Task: estimate the DFT (LDA) result for VSSe (P3m1) ((0001) plane strained biaxially by -0.8%).
Answer: calculated E_g 0.00 eV

Task: estimate the PET-MAD-S 1.6 (machine-learned potential) result for LaScSi2O7 (C2) ((001) plane strained biaxially by -1%).
Answer: strain energy E_s 1.462 meV per atom and mean in-plane stress (negative in compression) -1.878 GPa

Task: estimate the DFT-PBEsol result for Ba2ZrNbO6 (P4/mmm) ((100) plane strained biaxially by -2.4%).
Answer: atomic volume 13.6 A^3/atom

Q: What does DFT-PBEsol give for ordered CuIn0.5Al0.5O2 (C2/m)?
A: The atomic volume is 11.8 A^3/atom.

Task: estimate the PET-OMat-S (machine-learned potential) result for CaTiCo10 (P6/mmm) (-4.5% (0001) biaxial strain, out-of-plane dimension fixed).
Answer: strain energy E_s 55.98 meV per atom and mean in-plane stress (negative in compression) -16.70 GPa

Task: estimate the DFT-PBE result for PbSnSSe (R3m).
Answer: atomic volume 27.3 A^3/atom

Task: estimate the PBE+D3(BJ) result for Hf3ReS4Se4 (P3m1) (pressurized to 4 GPa).
Answer: net magnetization 0.00 μ_B/atom

Q: What does AM05 give for YKO2 (P63/mmc) (pressurized to 1.5 GPa)?
A: The calculated E_g is 1.33 eV.

Task: estimate the rVV10 result for Pb2ScTaO6 (Pmm2).
Answer: density 8.666 g/cm3, average nearest-neighbor distance 2.076 angstrom, unit cell dimension a 4.066 angstrom, unit cell dimension b 8.218 angstrom, c 4.223 angstrom and average nearest-neighbor distance at the 5-coordinate Sc site 2.087 angstrom

Q: What does DFT-r2SCAN give for TiSi (Fm-3m)?
A: The N(E) within ~0.2 eV of E_F is 0.244 states/eV per atom and the average v_F is 3.715 10⁵ m/s.

Q: What does MACE-MPA-0 (machine-learned potential) give for Mg2ZrO4 (Imma) (remark: without LO-TO splitting)?
A: The ω_max(Γ) is 629 1/cm.

Q: What does r2SCAN+D3(BJ) give for Sn3S2Se4 (P3m1) (uniaxial strain ε = -0.75% along [1-100])?
A: The CBM effective mass is 0.37 m₀.

Task: estimate the DFT-PBEsol result for Pb2SnS2Se (Imm2) ((001) plane strained biaxially by +1.5%).
Answer: atomic volume 26.3 A^3/atom

Q: What does DFT (LDA) give for ordered Si0.5Ge0.5 (I-4m2)?
A: The formation energy per atom is 0.30 eV per atom.

Q: What does DFT (LDA) give for CuAu-ordered In0.5Ga0.5Sb (+1% (001) biaxial strain, out-of-plane dimension fixed)?
A: The lowest optical-branch frequency at the BZ center (negative for an imaginary mode) is 45.40 1/cm.

Task: estimate the DFT-HSE06 result for Ge.
Answer: calculated E_g 0.29 eV